First-principles data

formula, system, method, remark, thermodynamic charge-state transition energy (0/-1) from the valence band top of Si0.75Ge0.25 [eV], thermodynamic charge-state transition energy (-1/-2) from the valence band top of Si0.75Ge0.25 [eV]
V_Ge near the SiO2/Si0.75Ge0.25(110) interface with Si0.75Ge0.25 coherently strained to Si, "z = 8.7 Å into Si0.75Ge0.25, with z = 0 at interface 1, site surrounded by 2 Ge and 2 Si nearest neighbours", TASK, one site in one model; the same calculation in HSE06 missed its lab check, 0.33, 0.75